Crystal, Symmetry, Functional, Shear modulus μ [GPa], Young's modulus E [GPa]
B4OSc3, #44, r²SCAN, 110, 268
Ba2NNaO4W, #99, r²SCAN, 46, 117
Ca3Li2O8Sc4, #164, r²SCAN, 93, 229
Li10Au3Ge3Te2, R3m, r²SCAN, 19, 51
ordered ZnSe0.5S0.5, #160, r2SCAN+rVV10, 32, 85
monoclinic manganese metavanadate, -, r2SCAN+U, 46, 117
B2HfNi5O10, #62, r2SCAN+U, 81, 210
CCoY, #131, r²SCAN, 67, 173
Co5Pt2, #12, r²SCAN, 82, 219
BCoO3, #40, r²SCAN, 84, 213
CaO6SnW, #149, r²SCAN, 50, 129
BiLa4LuO24V6, #22, r²SCAN, 38, 104